Computed values

Compound & Symmetry & System & Theory & Remark & Result \\
\hline
WNbS$_2$Se$_2$ & P3m1 & biaxial ε$_∥$ = +1%, (0001) plane & r2SCAN meta-GGA & - & electronic DOS in a window of about ±0.2 eV centered on the Fermi energy 0.454 states/eV per atom \\
Cu3Au-type Rh$_3$Hf & - & - & SCAN & - & electronic DOS in a window of about ±0.2 eV centered on the Fermi energy 0.753 states/eV per atom; average band velocity magnitude at E$_F$ 4.810 10⁵ m/s \\
rock-salt lanthanum arsenide & Fm$\bar{3}$m & uniaxial strain ε = +1.5% along [110] & GGA-PBEsol & doubtful & electronic DOS in a window of about ±0.2 eV centered on the Fermi energy 0.115 states/eV per atom \\
AlPtMo$_3$Nb$_3$ & Pmm2 & - & GGA-PBEsol & - & electronic DOS in a window of about ±0.2 eV centered on the Fermi energy 1.109 states/eV per atom \\
MoCSi & I4mm & biaxial ε$_∥$ = -1.6%, (001) plane & GGA-PBE & - & electronic DOS in a window of about ±0.2 eV centered on the Fermi energy 0.455 states/eV per atom; average band velocity magnitude at E$_F$ 4.706 10⁵ m/s; E$_{strain}$ 5.421 meV/atom; mean in-plane stress (negative in compression) -4.446 GPa \\
TiHf$_3$CN$_3$ & P4mm & - & DFT-LDA & - & electronic DOS in a window of about ±0.2 eV centered on the Fermi energy 0.319 states/eV per atom \\
NiCoTa$_2$Si$_2$ & R3m & under +3.38% shear between [11$\bar{2}$0] and [1$\bar{1}$00] & GGA-PBE & - & electronic DOS in a window of about ±0.2 eV centered on the Fermi energy 0.507 states/eV per atom \\
NiCuAl2 & P4/mmm & - & GGA-PBE & - & electronic DOS in a window of about ±0.2 eV centered on the Fermi energy 0.238 states/eV per atom; average band velocity magnitude at E$_F$ 8.978 10⁵ m/s \\
Al$_2$TiRu & Fm$\bar{3}$m & at the lattice parameters of RuNiAl$_2$ & GGA-PBEsol & - & electronic DOS in a window of about ±0.2 eV centered on the Fermi energy 0.924 states/eV per atom; average band velocity magnitude at E$_F$ 2.708 10⁵ m/s; spin polarisation in the vicinity of the Fermi level 54.83 %; elastic stiffness c11 256.6 GPa; elastic stiffness c12 298.1 GPa; elastic stiffness c44 154.9 GPa \\
HfPbH$_6$ & R$\bar{3}$m & at the lattice parameters of BaHfH$_6$ & r2SCAN meta-GGA & - & electronic DOS in a window of about ±0.2 eV centered on the Fermi energy 0.246 states/eV per atom \\
titanium(II) sulfide & P$\bar{6}$m2 & - & PW91 & doubtful & electronic DOS in a window of about ±0.2 eV centered on the Fermi energy 0.205 states/eV per atom \\
Al$_6$NiCo$_2$ & P$\bar{3}$m1 & - & GGA-PBE & - & electronic DOS in a window of about ±0.2 eV centered on the Fermi energy 0.613 states/eV per atom \\
MoNbN2 & P4/mmm & - & RPBE & - & electronic DOS in a window of about ±0.2 eV centered on the Fermi energy 0.638 states/eV per atom \\
ordered Ti$_2$In$_{0.5}$Al$_{0.5}$O & P$\bar{6}$m2 & - & DFT-LDA & - & electronic DOS in a window of about ±0.2 eV centered on the Fermi energy 0.665 states/eV per atom \\
rock-salt SnAs & Fm-3m & - & DFT-LDA & - & electronic DOS in a window of about ±0.2 eV centered on the Fermi energy 0.319 states/eV per atom; average band velocity magnitude at E$_F$ 14.85 10⁵ m/s; orientationally averaged unscreened plasma frequency 8.925 eV; directionally averaged resistivity–mean free path product 9.234 10⁻¹⁶ Ω m² \\
ordered CoGe$_{0.5}$Si$_{0.5}$ & Pmn2$_1$ & - & DFT-LDA & - & electronic DOS in a window of about ±0.2 eV centered on the Fermi energy 0.723 states/eV per atom; largest single-site spin moment (m$_{max}$) 0.003 μB \\